DFT (r2SCAN) run on Sr6YGa(BO3)6(3-2-12) surface [R-3], top layer O, then O and 2 O finished: offset of occupied surface levels above the VB edge = 1.22 eV, onset of empty surface states below the bulk CB edge = 0.69 eV, half the trace of the surface stress tensor (tensile positive) = -0.6 N/m
DFT (r2SCAN) run on RbLaF4(101) surface [Pnma], top layer Rb, then F and F finished: offset of occupied surface levels above the VB edge = 0.44 eV, half the trace of the surface stress tensor (tensile positive) = 0.2 N/m
DFT (r2SCAN) run on AgGaO2(010) surface [Pna21], top layer O, then AgGa finished: offset of occupied surface levels above the VB edge = 0.10 eV, half the trace of the surface stress tensor (tensile positive) = -0.6 N/m
r²SCAN+rVV10 run on Cs2PdH4 [P42/mnm], (201) surface, ending in H over half a plane of Cs, H and Pd finished: offset of occupied surface levels above the VB edge = 0.36 eV, half the trace of the surface stress tensor (tensile positive) = 0.2 N/m
r²SCAN+U run on Cs2KVF6(11-20) surface [R-3m], top layer 2 F, then Cs2KVF2 finished: offset of occupied surface levels above the VB edge = 0.54 eV, half the trace of the surface stress tensor (tensile positive) = 0.1 N/m
DFT (r2SCAN) run on K2InCl5·H2O(100) surface [Pnma], top layer Cl, then O finished: offset of occupied surface levels above the VB edge = 0.13 eV, half the trace of the surface stress tensor (tensile positive) = 0.4 N/m
DFT (r2SCAN) run on BiScO3(11-20) surface [R3c], top layer O, then O and O finished: offset of occupied surface levels above the VB edge = 0.48 eV, onset of empty surface states below the bulk CB edge = 0.18 eV, half the trace of the surface stress tensor (tensile positive) = 1.0 N/m
DFT (r2SCAN) run on monoclinic Li2TiO3(101) surface, top layer Li2TiO3, then Li2TiO3 finished: offset of occupied surface levels above the VB edge = 0.24 eV, half the trace of the surface stress tensor (tensile positive) = 1.8 N/m